Calculated properties

r2SCAN+rVV10 gives Sc2AlGaN4 (P-1, #2) (P-1 order with 80% unlike pairs) a harmonic average of the effective mass of holes over crystal directions of 0.423 m0.
DFT-r2SCAN gives KMgNiO6I (P312, #149) (+3.6% biaxial strain in the (0001) plane) (remark: doubtful) a harmonic average of the effective mass of holes over crystal directions of 4.099 m0 and an E_strain of 29.14 meV/atom.
DFT-PBEsol predicts that GeSi4C5 (R3m, #160) (on the lattice of SnSi4C5) has a harmonic average of the effective mass of holes over crystal directions of 0.552 m0.
r2SCAN+rVV10 gives AgSbO2 (P4mm, #99) a harmonic average of the effective mass of holes over crystal directions of 0.698 m0.
DFT-PBEsol predicts that a free-standing 2D crystal of ScFeCl6 (remark: doubtful) has a harmonic average of the effective mass of holes over crystal directions of 4.015 m0.
GLLB-SC predicts that rutile tin(IV) oxide (P42/mnm, #136) (+0.75% biaxial strain in the (110) plane) has a harmonic average of the effective mass of holes over crystal directions of 1.830 m0.
DFT-PBE gives Mg8S4Se3Te (P3m1, #156) (+1.5% biaxial strain in the (0001) plane) a harmonic average of the effective mass of holes over crystal directions of 0.497 m0, an E_strain of 3.058 meV/atom and a mean in-plane stress σ_∥ (positive = tensile) of 1.265 GPa.
DFT-r2SCAN predicts that CaMnC2O6 (R-3, #148) (remark: doubtful) has a harmonic average of the effective mass of holes over crystal directions of 3.928 m0.
PBE+D3(BJ) predicts that WMoS2Se2 (P3m1) (+1% biaxial strain in the (0001) plane, other dimensions held) has a harmonic average of the effective mass of holes over crystal directions of 0.728 m0.
DFT-PBE gives rock-salt GaN (Fm-3m) (+1.6% uniaxial strain along [111], other dimensions held) (remark: doubtful: the gap is so narrow that the bands may be inverted) a harmonic average of the effective mass of holes over crystal directions of 0.650 m0. Experimentally, unstrained GaN (wurtzite, P63mc) has a hole mass of 0.8 m_e (approximate).
DFT-PBE gives cubic SrTiO3 (Pm-3m) (-4.5% biaxial strain in the (111) plane, other dimensions held) a harmonic average of the effective mass of holes over crystal directions of 1.095 m0, an E_strain of 71.99 meV/atom and a mean in-plane stress σ_∥ (positive = tensile) of -23.10 GPa.
DFT-PBEsol predicts that Mg2SnSiO6 (R3, #146) has a harmonic average of the effective mass of holes over crystal directions of 2.035 m0.
GFN1-xTB (tight binding) gives W2Mo2S7Se (Pm, #6) (-0.5% biaxial strain in the (001) plane) a harmonic average of the effective mass of holes over crystal directions of 0.825 m0, an E_strain of 0.565 meV/atom and a mean in-plane stress σ_∥ (positive = tensile) of -1.054 GPa.
DFT-PBEsol gives MgZnO2 (C2/m, #12) (remark: doubtful) a harmonic average of the effective mass of holes over crystal directions of 1.030 m0.
DFT-PBEsol gives AlGa3N4 (P3m1) (-2.25% uniaxial strain along [11-20], other dimensions held) a harmonic average of the effective mass of holes over crystal directions of 0.528 m0, an E_strain of 6.438 meV/atom and a σ_uniaxial (tensile > 0) of -8.339 GPa.
DFT-PBEsol predicts that YSc2InN4 (P2/m, #10) (+1% uniaxial strain along [001], other dimensions held) has a harmonic average of the effective mass of holes over crystal directions of 0.404 m0, an E_strain of 1.406 meV/atom and a σ_uniaxial (tensile > 0) of 3.574 GPa.